Ti$_2$HfSe$_6$ in C2/m by SevenNet-l3i5 (machine-learned potential) => volume 24.4 Å³/atom
CaRhSe3 in Cmcm, +1% biaxial strain in the (001) plane by MACE-MPA-0 (machine-learned potential) => volume 21.8 Å³/atom
LaYO3 in R-3, -1.5% biaxial strain in the (11-20) plane by GGA-PBEsol => volume 15.4 Å³/atom
In3Al2As3Sb2 in Imm2 by mBEEF => volume 28.6 Å³/atom